Simulation summary

crystal  symmetry  case  method  remark  result
V2PtNi8  C2/m  -  GGA-PBEsol  -  E_f -0.22 eV/atom
SrMgPt2Zn  I-4m2  -  GGA-PBEsol  -  lowest zone-centre optic mode frequency (negative when imaginary) 81.87 cm-1
Ti8C3N2  C2/m, #12  -  PET-MAD-S 1.6 (machine-learned potential)  -  G_VRH 119.1 GPa; Young's modulus (Voigt–Reuss–Hill average) 290.2 GPa; Poisson's ratio (Voigt–Reuss–Hill average) 0.218; aggregate compressional wave velocity VP 8.361 km s⁻¹; vt (polycrystal) 5.019 km s⁻¹; Debye temperature (elastic) 720.4 K
Cs2AgVS4  Fddd, #70  Sn at the vanadium position (Sn_{V}), sublattice concentration 1/4  GGA-PBEsol  doubtful  net spin magnetic moment per cell 0.992 Bohr magnetons
YBi2Cu3O6  C2/m  -  GGA-PBEsol  doubtful  directionally averaged hole effective mass (harmonic mean) 1.740 m0
Ti8In  I4/mmm, #139  -  GGA-PBEsol  -  E_f -0.06 eV/atom
MnGaSi(110) surface  I4/mmm, #139  film 8.3 angstroms in thickness  GGA-PBEsol  -  density of states within about 0.2 eV of the Fermi energy 0.634 states/eV per atom; spin polarisation in the vicinity of the Fermi level -21.59 %; largest local magnetic moment (spin contribution) 1.997 Bohr magnetons
GaBNP  C2/m, #12  two-dimensional structure, 5-layer  r²SCAN+D3(BJ)-ATM  -  cleavage energy Ecl 0.41 J m⁻²
GaSiO3  P-31m, #162  -  DFT-LDA  doubtful  directionally averaged hole effective mass (harmonic mean) 0.716 m0
LaZrGe  I4/mmm, #139  Bi at the Ge position (Bi_{Ge}), sublattice concentration 1/10  GGA-PBEsol  -  density of states within about 0.4 eV of the Fermi energy 1.187 states/eV per atom
PbReF6  R-3, #148  neutral Re self-interstitial (Re_{i}), supercell of 32 atoms  GGA-PBEsol  -  computed largest energy gap near the Fermi level 0.743 eV; computed occupied-unoccupied gap 0.743 eV
La2Au4ZnGa3  C222, #21  Zr at the La position (Zr_{La}), sublattice concentration 1/6  GGA-PBEsol  -  substitution energy 1.93 eV
monoclinic indium vanadate  C2/m, #12  -  MS1  doubtful: it includes the strain energy of another functional's geometry  E_f -2.10 eV/atom
Ba6Mg5Ag  Cmmm, #65  -  PET-OMAD-S (machine-learned potential)  -  E_f -0.05 eV/atom
Ag2Cu3  P4/nmm, #129  Mg at the Ag position (Mg_{Ag}) (13-fold site), sublattice concentration 1/16  r²SCAN  -  substitution energy -0.53 eV
CoSbTe  P2_1/c, #14  -  HSE  doubtful: the average over energy may be far from the value at the Fermi level itself, and can even change the other way  density of states within about 0.4 eV of the Fermi energy 0.170 states/eV per atom